Compound & Symmetry & Case & Theory & Remark & Result \\
\hline
4H-CSi & - & Pt in an interstitial position, 4H polytype, neutral charge state, defect concentration 1 × 10²⁰ cm⁻³ & PBEsol (partly with r2SCAN force constants) + T-matrix and Boltzmann transport & the same calculation in r2SCAN missed its lab check; from a small supercell, whose images affect the defect strongly & in-plane (⊥ c) lattice thermal conductivity at 300 K 91.3 W m-1 K-1; κ_ph(300 K) along c 91.5 W m-1 K-1 \\
bixbyite In2O3 & Ia-3 & Fe on In's site, S6-symmetric In site, charge +1, 4 unpaired electrons, no free-carrier scattering, 1e20 defects/cm³ & r2SCAN + T-matrix and Boltzmann transport & this method missed its lab check on dopants that give free carriers; leaves out scattering by the defect's spin or reorientation; the change in the bonds probably reaches beyond the atoms calculated & lattice thermal conductivity κ_L at 300 K in the mass-only approximation for defect scattering 13.1 W m-1 K-1 \\
wurtzite GaN & P63mc & Nb on Ga's site, charge +1, 1 unpaired electron, no free-carrier scattering, 1e20 defects/cm³, averaged over directions & PBEsol (partly with r2SCAN force constants) + T-matrix and Boltzmann transport & the same calculation in r2SCAN missed its lab check on dopants that give free carriers; the defect's scattering is probably a little low; leaves out scattering by the defect's spin or reorientation; from a small supercell, whose images affect the defect strongly; sensitive to a small gap between the defect's levels & lattice thermal conductivity at 300 K with a boundary scattering length of 20 nm 16.5 W m-1 K-1; lattice thermal conductivity at 300 K with a boundary scattering length of 100 nm 36.4 W m-1 K-1; lattice thermal conductivity at 300 K with a boundary scattering length of 1000 nm 64.2 W m-1 K-1 \\
zinc-blende BP & F-43m & H on P's site, charge -1, 1 unpaired electron, H relaxed off the site, no free-carrier scattering, 1e20 defects/cm³ & r2SCAN + T-matrix and Boltzmann transport & this method missed its lab check on dopants that give free carriers; leaves out scattering by the defect's spin or reorientation & lattice thermal conductivity at 300 K with a boundary scattering length of 20 nm 24.7 W m-1 K-1; lattice thermal conductivity at 300 K with a boundary scattering length of 100 nm 51.3 W m-1 K-1; lattice thermal conductivity at 300 K with a boundary scattering length of 1000 nm 90.3 W m-1 K-1 \\
α-Ga2O3 & - & Zn in an interstitial position, 1E20 defects/cc, defect charge +2, free-carrier scattering off & PBEsol (partly with r2SCAN force constants) + T-matrix and Boltzmann transport & the same calculation in r2SCAN missed its lab check on dopants that give free carriers; the defect's scattering is probably a little low & in-plane (⊥ c) lattice thermal conductivity at 300 K 12.0 W m-1 K-1; κ_ph(300 K) along c 12.5 W m-1 K-1 \\
GaInO4Zn & R3m, no. 160 & vacancy on the O sublattice, ordered cell, site: O (nearest neighbors 3 Ga, 1 Zn), charge state: +2, defect conc.: 1e20 cm^-3, carrier scattering excluded & PBEsol (partly with r2SCAN force constants) + T-matrix and Boltzmann transport & the same calculation in r2SCAN missed its lab check on dopants that give free carriers; the defect's scattering is probably a little low; the change in the bonds probably reaches beyond the atoms calculated; the real, disordered material conducts heat much less well; a lower structure may have been missed; this charge state may not be the stable one & κ_ph(300 K) along c 14.8 W m-1 K-1 \\
C & Fd-3m, no. 227 & substitutional Ni atom, 1E20 defects/cc, defect charge +2, free-carrier scattering off & HSE06 (partly with r2SCAN force constants) + T-matrix and Boltzmann transport & the same calculation in r2SCAN missed its lab check on dopants that give free carriers; from a small supercell, whose images affect the defect strongly & lattice thermal conductivity at 300 K with a boundary scattering length of 20 nm 64.4 W m-1 K-1; lattice thermal conductivity at 300 K with a boundary scattering length of 100 nm 179 W m-1 K-1; lattice thermal conductivity at 300 K with a boundary scattering length of 1000 nm 357 W m-1 K-1 \\
zinc-blende TeZn & - & As atom occupying a Te lattice site, q = -1, without phonon-carrier scattering & PBEsol (partly with r2SCAN force constants) + T-matrix and Boltzmann transport & the same calculation in r2SCAN missed its lab check on dopants that give free carriers; the defect's scattering is probably a little low & lattice heat conductivity for 1 × 10¹⁷ defects per cubic centimetre at 300 K 21.6 W m-1 K-1; lattice thermal conductivity (LTC) with 1 × 10^18 defects/cm^3 at T = 300 K 21.6 W m-1 K-1; lattice heat conductivity for 1 × 10¹⁹ defects per cubic centimeter at 300 K 21.3 W m-1 K-1; κ_ph (T = 300 K, N_def = 1 × 10²⁰ cm⁻³) 19.4 W m-1 K-1; κ_L at 300 K with 1 × 10²¹ defects/cm³ 11.3 W m-1 K-1 \\